Simulation summary

initially clean Ge(100)-p(2×2) with buckled dimers after adsorption of 1.6 Cl atoms per nm², reaction HCl(g) → Cl(surface) + 1/2 H2(g), 1.28 nm² cell | r2SCAN+rVV10 (remark: this method missed its lab check on metals) | integral reaction energy at this coverage, averaged from zero coverage: -1.31 eV
Al(110) slab, initially bare, with Cl surface coverage of 2.2 atoms per square nanometre, reaction Cl(g) → Cl(surface), 0.90 nm² cell | rev-vdW-DF2//r2SCAN+rVV10 (remark: r2SCAN+rVV10 missed its lab check) | integral reaction energy at this coverage, averaged from zero coverage: -3.77 eV
reconstructed, initially clean β-Ga2O3(010) surface with 10.2 adsorbed H atoms per nm², reaction 1/2 H2(g) → H(surface), 1.37 nm² cell | HSE06//r2SCAN+rVV10 (remark: not checked against measurements; a rebuilt layer, which a real surface needn't reach) | integral reaction energy at this coverage, averaged from zero coverage: -0.53 eV | incremental reaction energy, averaged from 7.3 per nm² up to this coverage: -0.39 eV
InP(110) surface carrying 16.3 adsorbed hydrogen atoms per nm², with no adsorbates beforehand, reaction H(g) → H(surface), 1.47 nm² cell | r2SCAN+rVV10 (remark: this method missed its lab check on metals; a rebuilt layer, which a real surface needn't reach) | integral reaction energy at this coverage, averaged from zero coverage: -2.33 eV
initially bare Ni(111), after adsorbing 14.4 Cl per nm², reaction HCl(g) → Cl(surface) + 1/2 H2(g), 0.62 nm² cell | RPBE//r2SCAN+rVV10 (remark: r2SCAN+rVV10 missed its lab check; a rebuilt layer, which a real surface needn't reach; its electronic state is in doubt) | integral reaction energy at this coverage, averaged from zero coverage: 0.05 eV
4H-SiC(0001) with 12.2 F atoms/nm² in place of OH in an initial monolayer of one OH per surface Si, reaction OH(surface) + 1/2 F2(g) → F(surface) + 1/2 O2(g) + 1/2 H2(g), 0.98 nm² cell | RPBE//r2SCAN+rVV10 (remark: r2SCAN+rVV10 missed its lab check on metals; a rebuilt layer, which a real surface needn't reach; on the hexagonally stacked one of this polytype's two terraces; the starting surface has a lower form) | integral reaction energy at this coverage, averaged from zero coverage: -0.68 eV
Cu(111) slab, initially bare, with N surface coverage of 4.6 atoms per square nanometre, reaction 1/2 N2(g) → N(surface), 0.66 nm² cell | rev-vdW-DF2//r2SCAN+rVV10 (remark: r2SCAN+rVV10 missed its lab check; a rebuilt layer, which a real surface needn't reach) | integral reaction energy at this coverage, averaged from zero coverage: 1.14 eV | incremental reaction energy, averaged from 1.5 per nm² up to this coverage: 1.01 eV
rearranged form of bare C54-TiSi2(001), after adsorbing 11.5 Cl per nm², reaction HCl(g) → Cl(surface) + 1/2 H2(g), 1.57 nm² cell | rev-vdW-DF2//r2SCAN+rVV10 (remark: not checked against measurements; a rebuilt layer, which a real surface needn't reach) | integral reaction energy at this coverage, averaged from zero coverage: -1.21 eV
O-doped monolayer MoS2, O substituting for S at 2.9 nm⁻², reaction S(surface) + 1/2 O2(g) → O(surface) + 1/2 S2(g), 1.40 nm² cell | r2SCAN+rVV10 (remark: not checked against measurements) | integral reaction energy at this coverage, averaged from zero coverage: -0.50 eV
amorphous Al2O3 with F (rearranged, 0.9 O replaced per nm², 2 F added per O removed), reaction O(surface) + F2(g) → 2 F(surface) + 1/2 O2(g), 1.11 nm² cell | r2SCAN+rVV10 (remark: not checked against measurements; one patch of a glass that a learned potential made) | integral reaction energy at this coverage, averaged from zero coverage: -4.71 eV
RuAl(110) surface carrying 8.0 adsorbed nitrogen atoms per nm², with no adsorbates beforehand, reaction NH3(g) → N(surface) + 3/2 H2(g), 1.00 nm² cell | rev-vdW-DF2//r2SCAN+rVV10 (remark: r2SCAN+rVV10 missed its lab check; r2SCAN+rVV10's magnetism here may be an artefact; this coverage is unstable against its neighbours, or a lower structure was missed) | integral reaction energy at this coverage, averaged from zero coverage: 0.47 eV
Mo(110) slab, initially bare, with N surface coverage of 10.7 atoms per square nanometre, reaction 1/2 N2(g) → N(surface), 0.84 nm² cell | RPBE//r2SCAN+rVV10 (remark: r2SCAN+rVV10 missed its lab check; a rebuilt layer, which a real surface needn't reach) | integral reaction energy at this coverage, averaged from zero coverage: -1.02 eV | incremental reaction energy, averaged from 7.2 per nm² up to this coverage: -0.43 eV
rearranged form of bare monoclinic HfO2(001), after replacing 5.7 O per nm² by 2 F each, reaction O(surface) + F2(g) → 2 F(surface) + 1/2 O2(g), 1.05 nm² cell | r2SCAN+rVV10 (remark: not checked against measurements) | integral reaction energy at this coverage, averaged from zero coverage: -5.64 eV
initially bare W(110), after adsorbing 1.2 Cl per nm², reaction HCl(g) → Cl(surface) + 1/2 H2(g), 0.85 nm² cell | r2SCAN+rVV10 (remark: this method missed its lab check) | integral reaction energy at this coverage, averaged from zero coverage: -2.13 eV
Ru(0001) slab, initially bare, with N surface coverage of 11.9 atoms per square nanometre, reaction NH3(g) → N(surface) + 3/2 H2(g), 0.76 nm² cell | rev-vdW-DF2//r2SCAN+rVV10 (remark: r2SCAN+rVV10 missed its lab check; a rebuilt layer, which a real surface needn't reach) | integral reaction energy at this coverage, averaged from zero coverage: 0.55 eV
hydroxylated rutile SnO2(110), with 4.7 terminal OH and 4.7 bridging OH per nm², after adsorbing 3.1 HF per nm², reaction HF(g) → HF(surface, split or whole), 1.29 nm² cell | rev-vdW-DF2//r2SCAN+rVV10 (remark: not checked against measurements; sensitive to the slab's thickness) | integral reaction energy at this coverage, averaged from zero coverage: -0.92 eV | incremental reaction energy, averaged from 1.6 per nm² up to this coverage: -0.97 eV